DFT results

When an O_{N} center in β-silicon nitride (P6₃/m) (net charge +1, on the nitrogen lattice site with 3 N–Si bonds of 1.73 Å) is calculated with DFT-r2SCAN (remark: such values missed their lab check), the initial-state N 1s BE shift vs. the perfect crystal (avg. of 9 atoms, 2.8 Å from defect center) is 0.73 eV and the initial-state N 1s BE shift vs. the perfect crystal (avg. of 2 atoms, 2.9 Å from defect center) is 0.55 eV.